Task: estimate the harmonic transition-state theory on rev-vdW-DF2 result for Al(CH3)F2* → AlF2* + CH3* on Mo(110) (remark: this method missed its lab check on barriers; no saddle, as the path falls straight to the products).
Answer: log10 of the forward rate constant in s⁻¹ (200 °C) 10.0, log10 of the forward rate constant in s⁻¹ (300 °C) 10.2, log10 of the forward rate constant in s⁻¹ (400 °C) 10.4 and log10 of the backward rate constant in s⁻¹ (300 °C, per site at unit coverages) 7.5

Task: estimate the harmonic transition-state theory on optB88-vdW//rev-vdW-DF2 result for the reaction Rh(EtCp)(cod)* → Rh(cyclo[C(CHCH3)CHCHCHCH])(cod)* + H* on Rh(111) precovered with 5.7 NH per nm² (1.57 nm² cell, cod: 1,5-cyclooctadiene) (remark: the same calculation in rev-vdW-DF2 missed its lab check on clean surfaces' barriers; may be too fast, as any rise to the separated fragments isn't counted).
Answer: log10 of the forward rate constant in s⁻¹ (200 °C) -0.4, log10 of the forward rate constant in s⁻¹ (300 °C) 2.0 and log10 of the forward rate constant in s⁻¹ (400 °C) 3.7

Task: estimate the harmonic transition-state theory on RPBE//rev-vdW-DF2 result for the reaction Ru(cymene)(chd)* + O* → Ru(cyclo[C(CH(CH3)2)CHCHC(CH2)CHCH])(chd)* + OH* on Ru(0001) precovered with 5.0 O per nm² (1.59 nm² cell, chd: 1,3-cyclohexadiene, cymene: p-cymene) (remark: may be too fast, as any rise to the separated fragments isn't counted).
Answer: log10 of the forward rate constant in s⁻¹ (200 °C, per site at unit coverages) -9.7, log10 of the forward rate constant in s⁻¹ (300 °C, per site at unit coverages) -5.8 and log10 of the forward rate constant in s⁻¹ (400 °C, per site at unit coverages) -3.1

Q: What does harmonic transition-state theory on r2SCAN+rVV10//rev-vdW-DF2 give for the decomposition of adsorbed Ir(acac)3 to adsorbed Ir(acac)2 and adsorbed acetylacetonate on the iridium (211) surface precovered with 4.4 aluminum atoms per square nanometer (1.82 nm² cell, acac: acetylacetonate) (remark: the same calculation in rev-vdW-DF2 missed its lab check on clean surfaces' barriers; DFT didn't follow the whole path; may be too fast, as any rise to the separated fragments isn't counted)?
A: The log10 of the forward rate constant in s⁻¹ (200 °C) is 1.6, the log10 of the forward rate constant in s⁻¹ (300 °C) is 4.1, the log10 of the forward rate constant in s⁻¹ (400 °C) is 5.8 and the log10 of the reaction probability per collision from the gas (300 °C) is 0.0.